Calculated properties

At the SG4 level, tetragonal CaPbTe2 (space group P4/mmm) shows a harmonic average of the effective mass of holes over crystal directions of 0.118 m0 and a median of the energy distribution of optical transitions of 2.274 eV. According to r2SCAN+D3(BJ), monoclinic Si2HCl5 (space group P21/c) has a harmonic average of the effective mass of holes over crystal directions of 2.899 m0. According to r²SCAN, trigonal SrTiV2O8 (space group P-3m1) ((11-20) biaxial strain, ε = +1.2%) (remark: doubtful) has a harmonic average of the effective mass of holes over crystal directions of 2.079 m0. At the GGA-PBEsol level, BaCa4Te3Se2 (space group Cm) (+2.4% biaxial strain in the (010) plane, other dimensions held) shows a harmonic average of the effective mass of holes over crystal directions of 0.365 m0, a strain energy E_s of 10.21 meV/atom and an average in-plane stress (tensile positive) of 2.101 GPa. According to GGA-PBEsol, monoclinic YbIn2O4 (space group C2/m) (remark: doubtful: it relaxed to a cell whose proportions differ from the given one's by over 8%; 4f levels left out) has a harmonic average of the effective mass of holes over crystal directions of 1.579 m0. At the HSE06+D3 level, orthorhombic F (space group Fmmm) (at 6 gigapascals) (remark: doubtful) shows a harmonic average of the effective mass of holes over crystal directions of 2.563 m0. According to GLLB-SC, monoclinic C3FN (space group P21/m) (at 3 gigapascals) has a harmonic average of the effective mass of holes over crystal directions of 3.172 m0. At the GGA-PBEsol level, tetragonal Na3MnCl5 (space group I4/mcm) shows a harmonic average of the effective mass of holes over crystal directions of 2.490 m0 and a max. atomic spin moment m_s of 4.203 μB. At the BLYP level, MgZn3STe3 (space group Amm2) (+2% uniaxial strain along [100], other dimensions held) shows a harmonic average of the effective mass of holes over crystal directions of 0.377 m0. At the r²SCAN level, rhombohedral Cd2Mg5S4Se3 (space group R3m) shows a harmonic average of the effective mass of holes over crystal directions of 0.522 m0. At the GLLB-SC level, bcc Ar (space group Im-3m) (remark: doubtful) shows a harmonic average of the effective mass of holes over crystal directions of 4.644 m0. According to HISS, rhombohedral LiLa2FeO6 (space group R-3) ([0001] axis strained by +1.5%, remaining dimensions unchanged) (remark: not the ground state) has a harmonic average of the effective mass of holes over crystal directions of 1.529 m0 and a max. atomic spin moment m_s of 2.838 μB. According to BEEF-vdW, tetragonal MgBeZn2Se4 (space group I-42m) has a harmonic average of the effective mass of holes over crystal directions of 0.350 m0. According to r²SCAN, Pb2SnZnSe4 (space group Pm) (remark: doubtful) has a harmonic average of the effective mass of holes over crystal directions of 0.544 m0. At the GGA-PBEsol level, orthorhombic LiYbTe2 (space group Imma) shows a harmonic average of the effective mass of holes over crystal directions of 0.290 m0, a modulus of rigidity (Hill average) of 27.69 GPa, a Young's modulus (Voigt–Reuss–Hill average) of 68.86 GPa, an energy per atom referenced to the R-3m atomic arrangement of 47.48 meV/atom, a Poisson's ratio from the Hill-averaged bulk and shear moduli of 0.243 and an isotropic aggregate V_P of 3.466 km s⁻¹. According to HLE17, orthorhombic NaHS (space group Cmme) (remark: doubtful) has a harmonic average of the effective mass of holes over crystal directions of 1.783 m0. At the BLYP level, trigonal Sr2CdZnO2S2 (space group P3m1) shows a harmonic average of the effective mass of holes over crystal directions of 0.599 m0. At the rVV10 level, triclinic C8H8OS2 (space group P-1) ((001) biaxial strain, ε = +0.5%) (remark: doubtful) shows a harmonic average of the effective mass of holes over crystal directions of 4.470 m0. At the v2-sregTM level, triclinic C32H30O8S2 (space group P-1) (at 1.5 gigapascals) shows a harmonic average of the effective mass of holes over crystal directions of 5.832 m0. At the rVV10 level, triclinic C4H8N3O4As (space group P1) (remark: doubtful: two programs disagree under rVV10) shows a harmonic average of the effective mass of holes over crystal directions of 4.725 m0. According to GGA-PBEsol, tetragonal Rb3NbO4 (space group I-42m) ((100) biaxial strain, ε = +4.5%) (remark: doubtful) has a harmonic average of the effective mass of holes over crystal directions of 3.632 m0. At the vdW-DF-C09 level, HgO (space group P3221) (-0.75% biaxial strain in the (10-10) plane) (remark: doubtful) shows a harmonic average of the effective mass of holes over crystal directions of 1.012 m0. At the N12 level, monoclinic SnTeS4 (space group P2/m) (remark: doubtful) shows a harmonic average of the effective mass of holes over crystal directions of 0.759 m0. At the rev-vdW-DF2 level, orthorhombic SeO2 (space group Pmc21) (under biaxial strain of +2% in the (010) plane, other dimensions fixed) (remark: doubtful: it relaxed to a cell whose proportions differ from the given one's by over 8%) shows a harmonic average of the effective mass of holes over crystal directions of 2.581 m0, a median of the energy distribution of optical transitions of 6.206 eV, a strain energy E_s of 1.906 meV/atom and an average in-plane stress (tensile positive) of 1.407 GPa. At the r2SCAN+D3(BJ) level, Al2GaSe3 (space group C2/m) shows a harmonic average of the effective mass of holes over crystal directions of 0.731 m0. At the GGA-PBEsol level, orthorhombic MgCd4Zn2Te7 (space group Imm2) (uniaxial strain ∥ [100]: -1%) shows a harmonic average of the effective mass of holes over crystal directions of 0.197 m0, a strain energy E_s of 0.512 meV/atom and a uniaxial stress (tension positive) of -0.452 GPa. According to GGA-PBEsol, tetragonal HfTiO4 (space group P4/nmm) (remark: doubtful) has a harmonic average of the effective mass of holes over crystal directions of 0.653 m0. At the r2SCAN+SOC level, tetragonal PbTiO3 (space group P4mm) (+1.5% shear strain between [110] and [001]) shows a harmonic average of the effective mass of holes over crystal directions of 0.543 m0, a strain energy E_s of 0.463 meV/atom and a σ_shear of 0.743 GPa. According to rSCAN, chalcopyrite MgSiP2 (space group I-42d) has a harmonic average of the effective mass of holes over crystal directions of 0.369 m0 and a median of the energy distribution of optical transitions of 4.997 eV. According to rVV10, hexagonal AlB2N3 (space group P63/m) has a harmonic average of the effective mass of holes over crystal directions of 1.253 m0. According to r²SCAN, monoclinic Ba2Ni3O8 (space group C2/m) (remark: doubtful) has a harmonic average of the effective mass of holes over crystal directions of 3.776 m0. According to optB86b-vdW, triclinic C8H6O4S2W (space group P-1) (at 1 gigapascals) has a harmonic average of the effective mass of holes over crystal directions of 3.422 m0.